DFT results

formula	symmetry	case	functional	remark	result	measured
double perovskite Cs2NaScCl6	Fm-3m	-	DFT-PBE	doubtful	direction-averaged hole mass mh (harmonic mean) 1.920 m₀	-
YCl3	-	sheet, +0.75% biaxial strain in its plane	DFT-PBE	doubtful	direction-averaged hole mass mh (harmonic mean) 1.615 m₀	-
ordered Ba0.5Ca0.5F2	R-3m, no. 166	ε_biax = +0.75% in the (11-20) plane	DFT-PBEsol	doubtful	direction-averaged hole mass mh (harmonic mean) 3.524 m₀	-
CdSiMoO6	P312, no. 149	-	TPSS	doubtful	direction-averaged hole mass mh (harmonic mean) 1.113 m₀	-
GaN (gallium nitride)	-	2D slab	DFT-PBE	-	direction-averaged hole mass mh (harmonic mean) 1.234 m₀	-
K2NaAsCl6	Fm-3m, no. 225	at 2 GPa	PBE+rVV10L	-	direction-averaged hole mass mh (harmonic mean) 2.106 m₀	-
rutile titanium dioxide	P4_2/mnm, no. 136	at 6 GPa	DFT (LDA)	-	direction-averaged hole mass mh (harmonic mean) 2.383 m₀	TiO2 (anatase, I41/amd) at ambient pressure: hole mass 0.8 m_e (298 K)
InAl5N6	Cm, no. 8	uniaxial strain ∥ [100]: -0.5%	DFT-PBEsol	doubtful	direction-averaged hole mass mh (harmonic mean) 0.898 m₀	-
alpha-cesium lead chloride	-	-	DFT-r2SCAN	-	direction-averaged hole mass mh (harmonic mean) 0.213 m₀	-
ordered Mg0.25Zn0.75S0.5Se0.5	P3m1, no. 156	-	DFT-PBEsol	-	direction-averaged hole mass mh (harmonic mean) 0.407 m₀	-
MgNb2O6 (magnesium niobate)	P4_2/mnm, no. 136	ε_biax = -1% in the (001) plane	DFT-PBEsol	-	direction-averaged hole mass mh (harmonic mean) 1.831 m₀; energy relative to the unstrained structure 2.468 meV atom⁻¹; mean biaxial stress (tension positive) -3.167 GPa	-
BaSrHfTiO6	Pmmm	+1.5% uniaxial strain along [001], other dimensions held	DFT-PBE	doubtful	direction-averaged hole mass mh (harmonic mean) 1.303 m₀	-
LuHf2TaO8	I-4, no. 82	-	DFT-PBE	-	direction-averaged hole mass mh (harmonic mean) 1.897 m₀	-
ZnAl6SnN8	Pm, no. 6	uniaxial strain ∥ [010]: -4.5%	DFT-PBE	-	direction-averaged hole mass mh (harmonic mean) 0.681 m₀; energy relative to the unstrained structure 21.48 meV atom⁻¹; uniaxial stress σ (positive in tension) -13.64 GPa	-
Mg2TiGeO6	R3	at 15 GPa	DFT-PBEsol	-	direction-averaged hole mass mh (harmonic mean) 1.523 m₀	-
K2NaGaP2	Ibam, no. 72	uniaxial strain ∥ [010]: +1.5%	revPBE	doubtful	direction-averaged hole mass mh (harmonic mean) 0.586 m₀	-
hexagonal La2O3	P-3m1	+1% uniaxial strain along [1-100]	DFT-PBE	doubtful	direction-averaged hole mass mh (harmonic mean) 1.595 m₀	-
ordered Hf0.25Ti0.75O2	Cm, no. 8	-	DFT-PBE	doubtful	direction-averaged hole mass mh (harmonic mean) 7.001 m₀	-
ordered WS1.75Se0.25	P3m1, no. 156	strained +5.4% in shear between [1-100] and [0001]	GFN1-xTB (tight binding)	doubtful: this method may have relaxed the cell to another structure than the given one	direction-averaged hole mass mh (harmonic mean) 0.734 m₀; energy relative to the unstrained structure 0.820 meV atom⁻¹; τ_shear -0.280 GPa	-
Ta3VO10	Amm2, no. 38	-	DFT-PBEsol	doubtful	direction-averaged hole mass mh (harmonic mean) 3.993 m₀	-
ScAlGaN3	Cm, no. 8	-	DFT (LDA)	doubtful	direction-averaged hole mass mh (harmonic mean) 2.339 m₀	-
Al3Sb2As	P3m1, no. 156	-	r2SCAN+D3(BJ)	-	direction-averaged hole mass mh (harmonic mean) 0.226 m₀	-
SnGeSi2O8	Immm	-	DFT-PBEsol	-	direction-averaged hole mass mh (harmonic mean) 1.343 m₀	-
Cu2InGaO4	P2/m	-	DFT-PBE	doubtful	direction-averaged hole mass mh (harmonic mean) 1.094 m₀	-
ordered Ge0.75Si0.25O2	P2/m, no. 10	at 10 GPa	GLLB-SC	-	direction-averaged hole mass mh (harmonic mean) 1.585 m₀	-
ordered Sn0.5Si0.5C	P6_3mc, no. 186	-	DFT-PBEsol	-	direction-averaged hole mass mh (harmonic mean) 0.466 m₀	-
PbMg2SeTe2	Cm, no. 8	-	DFT-r2SCAN	-	direction-averaged hole mass mh (harmonic mean) 0.770 m₀	-
Pb2TiSnO6	P4mm, no. 99	uniaxial strain ∥ [001]: -1.2%	DFT (LDA)	-	direction-averaged hole mass mh (harmonic mean) 0.575 m₀; energy relative to the unstrained structure 0.848 meV atom⁻¹; uniaxial stress σ (positive in tension) -1.529 GPa	-
tetragonal scheelite NaO4I	-	ε_biax = -1.5% in the (001) plane	optB88-vdW	doubtful	direction-averaged hole mass mh (harmonic mean) 6.768 m₀	-
ordered In0.5GaAl0.5O3	R3, no. 146	uniaxial strain ∥ [1-100]: -0.5%	SCAN	doubtful	direction-averaged hole mass mh (harmonic mean) 1.747 m₀	-
LaAgTa2O7	I-4m2, no. 119	uniaxial strain ∥ [110]: -3%	optB88-vdW	-	direction-averaged hole mass mh (harmonic mean) 3.260 m₀	-
MgLa2O4	I4/mmm, no. 139	ε_biax = +0.8% in the (001) plane	LDA (VWN)	doubtful	direction-averaged hole mass mh (harmonic mean) 2.179 m₀	-